First-principles data

YbAl₂Ge₂ (P3̄m1, no. 164), (0001) facet, 6.7-Å-thick slab
functional: DFT-PBEsol
theoretical band gap: 0.00 eV

RbBS₃ (P2₁/c, no. 14), substitutional Ba on the Rb site, 1 out of 8
functional: DFT-HSE06
lattice constant a: 7.143 Å
lattice constant b: 11.93 Å
lattice constant c: 5.854 Å
mean distance from the doped site to its 11 nearest neighbours: 3.506 Å
change in volume per atom: -1.101 %

NbW2Ta (Immm)
functional: DFT-r2SCAN
bulk modulus: 250 GPa

TaIr8Al27 (C2/m), middle pair
functional: DFT-PBEsol
density of states within about 0.4 eV of the Fermi level: 0.213 states/eV per atom
interaction energy of the pair (negative for attraction): 0.114 eV

Sc₃Rh₄Ga (R3̄m, no. 166)
functional: r2SCAN+SOC
remark: doubtful: the average over energy may be far from the value at the Fermi level itself, and can even change the other way
density of states within about 0.4 eV of the Fermi level: 0.302 states/eV per atom

Ga5AlP3As3 (P3m1)
functional: DSH
theoretical widest gap near the Fermi level: 1.880 eV
theoretical gap between filled and empty levels: 1.880 eV

TlPtAsO₆ (P312, no. 149), (112̄0) facet, 10.2-Å-thick slab
functional: r2SCAN-L
ionization potential: 6.75 eV

Fr3As (P63/mmc), (0001) surface, 22.7 Å film
functional: DFT-r2SCAN
surface energy: 0.15 J/m²

cubic perovskite BaFeO₃, substitutional Cu on the Fe site, 1 out of 7
functional: DFT-PBEsol
substitution energy: 2.16 eV

Zr₃TiC₂Sn₂ (P3m1, no. 156)
functional: DFT-r2SCAN
lattice constant a: 3.326 Å
lattice constant c: 14.44 Å

Sc₃In₂Se₆, (010) thin film, approximately 12 Å thick, indexed in the ordered unit cell, with Bi on the outermost In sites
functional: DFT-r2SCAN
work function: 4.23 eV

GaAlN2 (Cm)
functional: DFT-r2SCAN
energy of formation: -1.18 eV per atom